Au3In20NbSe32 in Cm / r2SCAN+rVV10 (remark: the magnetic order is undecided) / net spin moment 0.0 Bohr magnetons per atom
MnFe14Co in R3m, elements: metals / r²SCAN / lowest antisite pair formation energy -0.25 eV
La4SiO2 in #63 / r²SCAN / heat of formation -2.0 eV per atom
NiAs-type NiBi / r²SCAN (remark: with spin-orbit coupling) / formation energy ΔE_cp relative to the most competing phases 92 meV/atom
Heusler ScPd2Al / LDA / modulus of elasticity in shear 46 GPa / Young's modulus 125 GPa
CdBeS2 in #122 / HSE / computed direct band gap 3.52 eV / computed E_g^SOC 3.51 eV
(010) Fe6GaAl5 surface in #65 / r²SCAN / specific surface energy 1.8 J m-2
defect chalcopyrite HgGa2Se4 in I-4 / r²SCAN / electron effective mass for density of states calculations 0.14 mₑ / hole DOS mass 1.32 mₑ / minimum energy separation to the next conduction band for states near the CBM 1.40 eV / smallest principal value of the conduction-band effective mass tensor 0.13 mₑ / maximum directional electron effective mass 0.22 mₑ / splitting between the spin-up and spin-down conduction band minima 0.00 eV